HSE06 hybrid DFT predicts that MgCd₄O₅ [I4/m, #87] (+2% uniaxial deformation along [100], cell otherwise fixed) has a mean distance to the nearest neighbour of 2.242 Å, a shortest distance from Mg to its first shell of neighbours of 2.164 Å and a longest distance from Mg to its first shell of neighbours of 2.318 Å.
DFT-LDA gives LuZrSbO₆ [P312, #149] a computed smallest direct gap of 2.983 eV.
HISS predicts that MnFe2Ni2Ir7 [Cmm2] (remark: doubtful) has a volume of 13.6 Å³/atom.
PET-MAD-S 1.6 (machine-learned potential) gives MgSc₄Al₅ [P4/mmm, #123] (+3% isotropic strain within the (001) plane) an energy relative to the unstrained cell of 2.279 meV/atom and a mean in-plane stress, positive in tension of 0.110 GPa.
HSE06 hybrid DFT gives Cs₂HfF₄Br₂ [C2/m, #12] a computed smallest direct gap of 5.994 eV.
HSE06 hybrid DFT gives Pb₂CaB₆O₁₂ [R3̄, #148] a density of 4.475 g/cm³, a mean distance to the nearest neighbour of 1.503 Å, a lattice constant a of 7.145 Å, a lattice constant c of 17.91 Å and a mean distance from the Pb site to its 9 nearest neighbours of 2.815 Å.
r2SCAN meta-GGA gives AgCuIn [P6̄m2, #187] (under 3 GPa pressure) a density of states within about 0.4 eV of the Fermi level of 0.215 states/eV per atom.
r2SCAN meta-GGA predicts that InAlTe₂ [Cm, #8] has a volume of 32.8 Å³/atom.
r2SCAN meta-GGA gives FeCo3Zn4 [P4/mmm] (+1.5% biaxial strain in the (001) plane) a net moment of 0.85 μB/atom.
r2SCAN meta-GGA predicts that Zr₃Ta₄C₇ [R3m, #160] (-1.5% isotropic strain within the (0001) plane) has a strain normal to the (0001) plane of 0.911 %.
BLYP predicts that ZrTaCSn [P3m1, #156] (P3m1-ordered, unlike-pair fraction 33%) has a density of states within about 0.4 eV of the Fermi level of 0.497 states/eV per atom.
r2SCAN+D3(BJ) gives C₃₂H₃₀O₈S₂ [P1̄, #2] (under 0.5 GPa pressure) (remark: doubtful: the k-points may have missed a band edge, or a crossing of bands) a mean electron mass of 3.96 m_e.
HSE06 hybrid DFT gives BeAs₂ [C2/c, #15] a lattice constant a of 10.65 Å, a lattice constant b of 10.65 Å, a lattice constant c of 8.357 Å, a density of 4.695 g/cm³, a mean distance to the nearest neighbour of 2.228 Å and a β of the conventional cell of 108.6 °.
HSE06 hybrid DFT gives Cu₂Al₂SSe₃ [P1, #1] a computed smallest direct gap of 2.469 eV.
AM05 gives NiLiAs [F4̄3m, #216] a density of states within about 0.2 eV of the Fermi level of 0.566 states/eV per atom and a mean Fermi velocity of 6.526 10⁵ m/s.
r2SCAN meta-GGA gives MgLa₂Co₂ [Cmmm, #65] (ferromagnetic (001) planes stacked antiferromagnetically) a density of states within about 0.4 eV of the Fermi level of 0.735 states/eV per atom and a largest spin moment on one atom of 1.473 μB.
HSE06 hybrid DFT gives NaGaTe₂ [P4̄m2, #115] (+1% equibiaxial strain in (001), other strain components zero) an onset of strong absorption (10 per μm) of 2.974 eV, a reflectance at 589 nm of 20.49 %, a refractive index at 589 nm of 2.636, an extinction coefficient at 589 nm of 0.201, a refractive index at 193 nm of 2.097 and an extinction coefficient at 193 nm of 1.885.
HSE06 hybrid DFT predicts that CrBrI2 [Cmcm] (remark: not the ground state; doubtful: it includes the strain energy of another functional's geometry) has an energy of formation of -0.87 eV/atom.
vdW-DF2 gives Cu₅Ge [C2/m, #12] an energy of formation of 0.09 eV/atom.
PET-OMat-S (machine-learned potential) predicts that Sc₂Hf₅ZrN₈ [I4/mmm, #139] (under 4 GPa pressure) has a volume of 11.5 Å³/atom.
RPA@r2SCAN predicts that rutile-type WO₂ has an energy relative to the R3m structure of 50.63 meV/atom.
MACE-MPA-0 (machine-learned potential) predicts that Ti₅Pb [Cmmm, #65] (remark: doubtful: it relaxed to a cell whose proportions differ from the given one's by over 8%) has an energy of formation of -0.04 eV/atom.
r2SCAN meta-GGA predicts that HfTiPt₉In [I4/mmm, #139] has a lattice constant a of 5.633 Å, a lattice constant c of 23.89 Å, a density of 18.37 g/cm³, a mean distance to the nearest neighbour of 2.762 Å, a shortest distance from Ti to its first shell of neighbours of 2.722 Å and a longest distance from Ti to its first shell of neighbours of 2.832 Å.
DFT (PBEsol) predicts that AgCu₂O₄ [P1̄, #2] (P1̄-ordered, unlike-pair fraction 50%) has a density of 5.813 g/cm³, a mean distance to the nearest neighbour of 1.867 Å, a lattice constant a of 5.699 Å, a lattice constant b of 6.043 Å and a lattice constant c of 6.118 Å.